DFT results

formula; system; functional; remark; result
ZrO₂(1̄11) (monoclinic, clean surface); ordered monolayer of the amine C6H7N (R-NH2 → RNH2*, R = phenyl); optB88-vdW on rev-vdW-DF2 geometries; "not checked against measurements; a small difference, which magnifies errors"; reaction energy per added molecule (on going from 2.25 to 4.51 per nm², negative if favourable) -1.1 eV
bare Rh(111); ordered monolayer of the thiol C11H24OS (R-SH → RS* + ½ H2, R = 11-hydroxyundecyl); r²SCAN+rVV10 on rev-vdW-DF2 geometries; "not checked against measurements; a small difference, which magnifies errors"; "reaction energy per added molecule (on going from 4.02 to 4.60 per nm², negative if favourable) -2.9 eV; reaction energy per added molecule (on going from 4.60 to 5.36 per nm², negative if favourable) -1.3 eV"
(110) face of bare niobium; ordered monolayer of the amine C8H19N (R-NH2 → RNH2*, R = octyl); BEEF-vdW on rev-vdW-DF2 geometries; "not checked against measurements; a small difference, which magnifies errors"; "reaction energy per added molecule (on going from 3.72 to 4.34 per nm², negative if favourable) -1.7 eV; reaction energy per added molecule (on going from 4.34 to 5.21 per nm², negative if favourable) 0.1 eV"